Calculated properties

[r²SCAN + SOC] rhombohedral VNiIr₂ [No. 166]: mL(Ni) with spins along the c direction = 0.020 μB, orbital contribution to the Ni magnetic moment with spins oriented along the a axis = 0.011 μB
[r²SCAN+rVV10] BaIrGeBi [P4/nmm]: EFG Vzz (Ir) = 7.14 ×10²¹ V/m², EFG asymmetry parameter η at the Ir site = 0.00
[r2SCAN] Pd6PtIn [C2/m]: EFG Vzz (Pt) = -7.17 ×10²¹ V/m², EFG asymmetry parameter η at the Pt site = 0.40
[HSE06 + SOC] monoclinic La₂GaN₃ [No. 15], positive charge carriers (holes): (PF/τ)_max (300 K) = 12 ×10¹⁰ W/(m K² s), (PF/τ)_max (600 K) = 28 ×10¹⁰ W/(m K² s), (PF/τ)_max (900 K) = 36 ×10¹⁰ W/(m K² s)
[r2SCAN] ScP3O9 [Cc]: per-axis rms displacement of Sc atoms from equilibrium at 298 K = 0.079 Å, per-axis rms displacement of P atoms from equilibrium at 298 K = 0.079 Å, per-axis rms displacement of O atoms from equilibrium at 298 K = 0.113 Å
[r²SCAN with HSE06 band edges] orthorhombic Hf₂N₂S [No. 71], substitutional O impurity at the N site (ON), growth conditions most conducive to defect formation (remark: further charges may be stable): ΔHf (EF = E_VBM + Eg/2) = -0.28 eV
[r2SCAN] tetragonal ScHf₂AuN [No. 123], 197Au Mössbauer effect: Mössbauer quadrupole splitting of gold = -0.25 mm/s, EFG Vzz (Au) = -2.40 ×10²¹ V/m², EFG asymmetry parameter η at the Au site = 0.00
[r²SCAN + SOC] rhombohedral FeRh₂Cu₂ [No. 166]: mL(Fe) with spins along the c direction = 0.067 μB, mL(Rh) with spins along the c direction = 0.045 μB, orbital contribution to the Fe magnetic moment with spins oriented along the a axis = 0.054 μB, orbital contribution to the Rh magnetic moment with spins oriented along the a axis = 0.069 μB, orbital contribution to the Cu magnetic moment with spins oriented along the a axis = 0.002 μB
[r²SCAN with HSE06 band edges] sillenite-type Bi₁₂TiO₂₀, substitutional Pb impurity at the Bi site (PbBi), growth conditions most conducive to defect formation: ΔHf (EF = E_VBM + Eg/2) = 0.24 eV
[r²SCAN+rVV10] BiInTe2 [R3m]: Fermi-level density of states g(EF) in the presence of SOC = 0.04 per eV per atom
[r²SCAN + SOC] tetragonal MnCoSn₄ [No. 97]: mL(Mn) with spins along the c direction = 0.025 μB, orbital contribution to the Mn magnetic moment with spins oriented along the a axis = 0.032 μB
[r²SCAN + SOC] orthorhombic MnSn₂S₄ [No. 74]: magnetocrystalline anisotropy constant = 0.044 MJ/m³, magneto-crystalline anisotropy energy E_MCA = 0.044 meV per magnetic atom, magnetic anisotropy field HK = 0.35 T, hardness parameter κ = 0.75, upper bound on (BH)_max = 20 kJ/m³
[r2SCAN] monoclinic CaH₂P₄O₁₂ [No. 14], evaluated at temperature T = 300 K: median relaxation time of heat-carrying phonons = 7.2 ps
[r²SCAN+rVV10] CsHgN [C2/m]: net spin moment = 0.00 μB per atom
[r²SCAN + SOC] monoclinic Ca₂CrNbO₆ [No. 14]: magnetocrystalline anisotropy constant = 0.0030 MJ/m³, magneto-crystalline anisotropy energy E_MCA = 0.0021 meV per magnetic atom
[r²SCAN with HSE06's shift] amorphous Sb31Te37Se32 (remark: a learned potential made the glass; this method missed its lab check): refractive index (1550 nm) = 4.066
[r²SCAN+rVV10] monoclinic Cu₂MnSnTe₂Se₂ [No. 5]: r.m.s. amplitude of vibration of selenium parallel to the a axis at 298 K = 0.111 Å, root mean square displacement (RMSD) of Se along the crystallographic b axis at 298 K = 0.115 Å, rms vibrational amplitude of selenium in the c direction at 298 K = 0.115 Å
[r²SCAN with HSE06 band edges] triclinic Hf₃TiO₈ [No. 2], substitutional Gd impurity at the Hf site (GdHf), Wyckoff 2i, x = 0.22, y = 0.29, z = 0.48, growth conditions giving the defect its lowest formation energy: formation energy at the VBM for charge state -1 = 3.17 eV
[HSE06 + SOC] BaSrPdO3 [C2/m], holes: thermoelectric power (TEP) at 300 K with doping of 1e+18 per cubic centimetre = 712 uV/K, thermoelectric power (TEP) at 300 K with doping of 1e+19 per cubic centimetre = 514 uV/K, thermoelectric power (TEP) at 300 K with doping of 1e+20 per cubic centimetre = 318 uV/K, thermoelectric power (TEP) at 300 K with doping of 1e+21 per cubic centimetre = 134 uV/K
[r²SCAN+rVV10 and r²SCAN] PtS2 [R-3m]: polaronic hole mass = 1.2 m_0
[r2SCAN] TaN on GaAs(110): interface energy = 1.10 J m-2
[r²SCAN + SOC] orthorhombic TlMnAlF₆ [No. 74]: magnetocrystalline anisotropy constant = 0.0021 MJ/m³, magneto-crystalline anisotropy energy E_MCA = 0.0017 meV per magnetic atom
[r²SCAN + SOC] tetragonal Sc₂FeRu₄RhB₂ [No. 127]: magnetocrystalline anisotropy constant = -1.06 MJ/m³, magneto-crystalline anisotropy energy E_MCA = -0.85 meV per magnetic atom
[r²SCAN + SOC] tetragonal CrCo₂Zn₂ [No. 139]: magnetocrystalline anisotropy constant = -0.078 MJ/m³, magneto-crystalline anisotropy energy E_MCA = -0.0097 meV per magnetic atom
[r²SCAN + SOC] hexagonal LaNi₂Pd₃ [No. 191]: mL(La) with spins along the c direction = -0.011 μB, mL(Pd) with spins along the c direction = 0.014 μB, orbital contribution to the Pd magnetic moment with spins oriented along the a axis = 0.015 μB
[r²SCAN + SOC] Rh2FeGa [P4/mmm]: mL(Fe) with spins along the c direction = 0.063 μB, orbital contribution to the Fe magnetic moment with spins oriented along the a axis = 0.051 μB
[r2SCAN] monoclinic Ti₃Pt₂Ga₄ [No. 12]: EFG Vzz (Pt) = 4.76 ×10²¹ V/m², EFG asymmetry parameter η at the Pt site = 0.61
[r²SCAN + SOC] orthorhombic SrYCuTe₂S [No. 63] (remark: The undoped crystal's own electrons and holes change the coefficient by 10 μV/K or more up to 10¹⁸ per cm³ at 900 K, and the second set's often at heavier doping and lower temperature too. Those values hang on the gap, and on giving electrons and holes the same relaxation time. r2SCAN usually makes a gap too narrow. HSE06 gives these bands a gap of 1.04 eV): intrinsic charge-carrier density (ni, 300 K) = 1.2e+13 cm⁻³
[r²SCAN + SOC] rhombohedral AcV₃(BO₃)₄ [No. 146]: magnetocrystalline anisotropy constant = -0.025 MJ/m³, magneto-crystalline anisotropy energy E_MCA = -0.011 meV per magnetic atom
[r²SCAN+rVV10] Pb2AuI7 [P-1], 197Au Mössbauer spectrum: Mössbauer quadrupole splitting of gold = 0.44 mm/s, EFG Vzz (Au) = 3.98 ×10²¹ V/m², EFG asymmetry parameter η at the Au site = 0.50
[r²SCAN + SOC] CrPt2Cu [P4/mmm]: magnetocrystalline anisotropy constant = -10.8 MJ/m³, magneto-crystalline anisotropy energy E_MCA = -3.8 meV per magnetic atom
[r2SCAN] triclinic CaAg₆F₁₂ [No. 2]: volume per atom = 15.1 Å3/atom